Calculated properties

Formula	Space group	Functional	Remark	Bulk modulus K [GPa]
cesium rubidium bismuth sulfide (CsRbBi2S4)	C2, monoclinic	PET-MAD-S 1.6 (machine-learned potential)	-	14
CoMg2MnN2Ni4	I4/mmm, tetragonal	PBEsol	not the ground state; doubtful: two programs disagree under PBEsol	176
MgHfIr2	P4/mmm	PBEsol	-	185
intermetallic RuCu5	C2/m, monoclinic	PBEsol	-	192
scandium indium selenide (Sc2InSe)	P6_3/mmc, hexagonal	PET-OMAD-S (machine-learned potential)	-	73
Br3Ca3Sb	Pm-3m, cubic	SevenNet-0 (machine-learned potential)	-	34
SrCa3Cu2Sb2	P-4m2	PBEsol	-	43
intermetallic TaTiCo5Ru	Pmm2, orthorhombic	SevenNet-0 (machine-learned potential)	-	182
mercury zinc selenide (Hg3ZnSe4)	I-42m, tetragonal	PBEsol	-	55
Cd4HgS2Se3	R3m	Stillinger-Weber (force field)	-	56
tantalum tungsten rhenium selenide (TaW2ReSe8)	Pmm2, orthorhombic	rVV10	doubtful: the cells may be in different spin or electronic states, so their differences needn't come from the stated change	49
intermetallic BaSr2Ag6	P6/mmm, hexagonal	PET-OMat-S (machine-learned potential)	-	32
CuCd2AlSe4	I-4	r2SCAN	-	61
AgAsLi2Se4	I-42m, tetragonal	r2SCAN	-	34
Ca2PoTe	P4/mmm, tetragonal	r2SCAN	-	38
scandium aluminum telluride (Sc3AlTe6)	R-3, rhombohedral	SevenNet-l3i5 (machine-learned potential)	-	37
CGe2Si4Sn	Cm, monoclinic	PBEsol	-	84
intermetallic TaV3Co2	Fmm2, orthorhombic	MACE-MPA-0 (machine-learned potential)	-	166
intermetallic Co2PdNi	P-6m2, hexagonal	r2SCAN	-	211
Cd5HgS3Se3	Cm, monoclinic	PET-OMAD-S (machine-learned potential)	-	54
S2Sb2Te	R3m, rhombohedral	rVV10	-	40
Mo3S4Te2	Cm, monoclinic	rVV10	-	50
strontium gold germanide (SrAu6Ge)	R-3m, rhombohedral	PET-OMat-S (machine-learned potential)	-	81
Hg3Se2Te3Zn2	Cm, monoclinic	MACE-MPA-0 (machine-learned potential)	-	39